First-principles data

compound	symmetry	system	theory	remark	result
GaAs	F-43m	coherent twin boundary on (111), a rotation twin, with 10×10²⁰ free electrons per cm³	r²SCAN	-	excess volume per unit fault area, ΔV/A -0.004 Å
the reaction Ru(OH)* → Ru* + OH* on Ru/Si-terminated CsCl-type RuSi(110)	-	-	optB88-vdW//rev-vdW-DF2	the same calculation in rev-vdW-DF2 missed its lab check; the surface itself rearranges	reaction barrier measured from the adsorbed reactant 0.66 eV
otherwise H-terminated 4H-SiC(000-1)	-	reaction SiHCl3(g) → SiHCl2* + Cl* (dissociative adsorption) at two neighbouring top atoms (bare C and bare C), 0.98 nm² simulation cell	r2SCAN+rVV10	its electronic state is in doubt	net Bader charge of the reacting Si atom at the saddle point 2.83 e; net Bader charge of the reacting Cl atom at the saddle point -0.71 e
isolated Ti⁰–La⁰ atom pair	-	lowest state found, referenced to the free atoms	scalar-relativistic PBE0	not checked against measurements	energy relative to the separated atoms at R = 1.3 Å 43.63 eV; energy relative to the separated atoms at R = 1.4 Å 27.82 eV; energy relative to the separated atoms at R = 1.5 Å 17.32 eV; energy relative to the separated atoms at R = 1.6 Å 10.18 eV; energy relative to the separated atoms at R = 1.8 Å 2.298 eV; energy relative to the separated atoms at R = 2 Å -0.610 eV
β-phase Si3N4(0001) with surface group densities of 6.0 nm⁻² (NH2) and 6.0 nm⁻² (NH)	-	reaction N-H* + SiMe3(OMe) → N-SiMe3* + MeOH (first ligand exchange), 1.50 nm² simulation cell	HSE06-D3(BJ)//r2SCAN+rVV10	not checked against measurements	pre-reaction adsorption energy, negative when bound -0.54 eV; reaction energy ΔE, separated reactants → separated products -0.01 eV; reaction energy to the adsorbed product state, referenced to the separated reactants, before desorption -0.21 eV; E_des (product) 0.20 eV
wurtzite BeO	P63mc	In on Be's site, charge +1, no free-carrier scattering, 1e20 defects/cm³	HSE06 (partly with r2SCAN force constants) + T-matrix and Boltzmann transport	the same calculation in r2SCAN missed its lab check on dopants that give free carriers; from a small supercell, whose images affect the defect strongly	average phonon-defect scattering rate at 3 THz due to the mass difference only 19 ns⁻¹; average phonon-defect scattering rate at 4 THz due to the mass difference only 260 ns⁻¹; average phonon-defect scattering rate at 6 THz due to the mass difference only 160 ns⁻¹; average phonon-defect scattering rate at 8 THz due to the mass difference only 62 ns⁻¹; average phonon-defect scattering rate at 12 THz due to the mass difference only 49 ns⁻¹; average phonon-defect scattering rate at 16 THz due to the mass difference only 69 ns⁻¹
molybdenum (Mo)	Im-3m	substitutional Cr on the Mo site at the 1/2⟨111⟩ edge dislocation, 1/2⟨111⟩(110) slip system, dislocation line along ⟨112⟩, one defect every 7.7 Å along the dislocation	r2SCAN on PBEsol geometries	this method missed its lab check in other metals	segregation energy to the dislocation, sign chosen so that positive means attraction 0.72 eV
aqueous cleavage of the Si-O bond of Si(OSi(OH)3)2F-OSi(OH)3 (a cluster model of SiO2) by HF2⁻	-	extra explicit waters: 3, etchant: 1 M, mechanism: associative	r2SCAN-D4/SMD//B3LYP-D4	this method missed its lab check; the change with temperature is unreliable	base-10 logarithm of the per-bond Eyring rate in s⁻¹ at 80 °C and an etchant concentration of 1 mol L⁻¹ 5.4